Computed values

1. amorphous In-Ga-Zn oxide (In:Ga:Zn = 1:1:2), In atom (neighbours O at 2.13, 2.14, 2.16, 2.19, 2.25 and 2.39 Å; nearest metal In at 2.98 Å; 5.56 Å from the defect) at an O vacancy holding one H (charge 0; as H on metal; the missing O was bonded to 1 In and 2 Zn; nearest metals Zn at 1.8 Å, Zn at 2.2 Å, Zn at 2.8 Å, In at 3.0 Å and Zn at 3.3 Å): r2SCAN meta-GGA (remark: a learned potential made the glass; it may ionize in a larger cell; this form is never the stable one in HSE06) s-orbital spin population in the atom's PAW sphere 0.007 electrons, np↑ − np↓ within the atomic PAW sphere 0.002 electrons, spin-up minus spin-down d occupation in the atom's PAW sphere 0.001 electrons
2. low-density amorphous structure of InGaZnO4 at 5.24 grams per cubic centimetre, O atom (bonded to 1 In, 1 Ga and 1 Zn at 1.85 to 2.03 Å), pristine, quenched model 1: r2SCAN meta-GGA (remark: such values missed their lab check; a learned potential made the glass) oxygen-17 quadrupolar coupling C_Q 5.85 MHz, EFG tensor asymmetry 0.44
3. 3C-silicon carbide, boron at the silicon position, 3C polytype, charge 0, spin 1/2, about C3v symmetry, nucleus: Si with 4 C at 1.89 Å, 3.47 Å from the atom with the most spin, mean of 3 alike: r²SCAN on HSE06 geometries (remark: the isotropic part lacks core polarization) A_iso(²⁹Si) 3.50 MHz, anisotropic part b of the silicon-29 hyperfine interaction (where A∥ = a + 2b) -0.35 MHz
4. the gas-phase dissociative electron attachment e⁻ + SiMe2(OtBu) → SiMe(OtBu) + CH3⁻: PBE0-D3(BJ)//ωB97X-D3(BJ) (remark: not checked against measurements) minimum energy thermochemically required for the reaction at 0 K 2.43 eV
5. HfRuSi (P-62m), r2SCAN structure: r2SCAN meta-GGA a-axis ρ₀λ figure of merit in the constant-mean-free-path approximation 44.4 ×10⁻¹⁶ Ω m², resistivity–mean free path product for transport along c, constant-λ approximation 6.67 ×10⁻¹⁶ Ω m², product of bulk resistivity and electron mean free path ρ0λ (constant λ, conductivity averaged over directions) 15.4 ×10⁻¹⁶ Ω m²
6. subsurface interstitial N under the Rh(111) surface, the most weakly bound atom of an adsorbed layer of 5.3 N atoms/nm² (3 per cell), with the others left on the surface, most stable site up to 2.15 Å deep: rev-vdW-DF2 (remark: this method missed its lab check on pure metals) ΔE relative to on-surface N 1.38 eV
7. molybdenum (Im-3m), freestanding (100) thin film (t = 2.37 nm), 15 monolayers, 300 K, transport along [001]: PBEsol on rescaled r²SCAN geometries (remark: not checked against measurements) ballistic conductance per unit width G/W 25.6 G₀/nm, area-normalized ballistic conductance 0.844 ×10¹⁵ S/m², ratio of ballistic conductance per cross-sectional area to that of the bulk 0.643, σ/σ_bulk in the constant relaxation time approximation with τ = τ_bulk 0.420
8. the Y vacancy on Al/Y-terminated C15 Al2Y(111), ideal cut, lowest-energy termination: DFT (PBEsol) (remark: not checked against measurements; this ideal face wouldn't be stable in equilibrium) E_form^eff (T = 300 °C, vs. bulk crystal at exact stoichiometry) 0.34 eV
9. N-doped amorphous In-Zn-O (one N_O, In:Zn = 1:5), O site, originally CN = 4 with r(O–Zn) = 1.94, 1.94, 2.03, 2.14 Å: DD-PBE0 (remark: a learned potential made the glass; not checked against measurements, and a related check on crystals missed; one site in one model) transition level (+/-) below Ec 0.94 eV, transition level (+/-) above Ev 1.75 eV
10. AlN(10-10), with one OH on each top Al and one H on each top N, 0.93 nm² surface cell: r²SCAN+rVV10 energy of the highest occupied electronic state in the slab's upper half, with the vacuum level at zero -6.93 eV, lowest unoccupied eigenvalue of the upper half of the slab, aligned to the vacuum level -1.84 eV
11. O vacancy occupied by a single H atom in a-Ga2O3, site-averaged: DD-PBE0 + transition-state theory with r²SCAN prefactors (remark: a learned potential made the glass; not checked against measurements) lg(k/s⁻¹) at 100 °C of the lowest-barrier reaction turning metal-bound H into hydroxyl, q = +1 -5.1, lg(k/s⁻¹) at 250 °C of the lowest-barrier reaction turning metal-bound H into hydroxyl, q = +1 0.0, lg(k/s⁻¹) at 400 °C of the lowest-barrier reaction turning metal-bound H into hydroxyl, q = +1 2.9
12. gaseous Cu(P(CH3)3)(acac), 10 Pa in 100 Pa of N2, acac: acetylacetonate: unimolecular rate theory on r²SCAN-D4//PBE0-D3(BJ) (remark: the same calculation in ωB97M-V missed its lab check on main-group rates) log10 of an upper bound on the total one-step unimolecular decomposition rate in s⁻¹ at 100 °C -10.5, log10 of an upper bound on the total one-step unimolecular decomposition rate in s⁻¹ at 200 °C -4.5, log10 of an upper bound on the total one-step unimolecular decomposition rate in s⁻¹ at 300 °C -0.6, log10 of an upper bound on the total one-step unimolecular decomposition rate in s⁻¹ at 400 °C 2.1, minimum possible temperature for the overall single-step unimolecular decomposition rate to reach 0.01 s⁻¹ 260 °C